Simulation summary

At the ωB97X-D3(BJ) level, the gas-phase proton-transfer reaction Ni(NH<sub>2</sub>)Cl + NH<sub>3</sub> → Ni(NH<sub>2</sub>)<sub>2</sub> + HCl shows a first reactant's reacting Ni–Cl bond length of 2.11 Å, a Mayer's bond order for the reacting nickel-chlorine bond in the first-listed reactant of 0.98, a Hirshfeld stockholder charge of the first reactant's nickel atom of 0.42 e, a length of the reacting H–N bond in the second reactant of 1.01 Å and a Mayer bond order of the reacting H-N bond in the second reactant of 1.00.